Simulation summary

Crystal	Space group	Functional	Bulk modulus [GPa]
Cs3Tl7Bi4	C2/m	r2SCAN+rVV10	25
CsCl-type CoBe	-	r2SCAN	208
Zr4N5	I4/m	r2SCAN	211
lithium aluminum selenide (LiAlSe2)	Pna21	r2SCAN	40
Ca2Bi	I4/mmm	r2SCAN+rVV10	36
FeNi7	Fm-3m	r2SCAN	215
YZr4N4	I4/m	r2SCAN	199
In3VO6	R3	r2SCAN+U	186
MgFeTi4O10	Amm2	r2SCAN	183
HfFe6Ga6	Immm	r2SCAN	137
ordered AlSb0.125As0.875	F-43m	r2SCAN	72
Y2Pd3Sn5	Cmc21	r2SCAN	91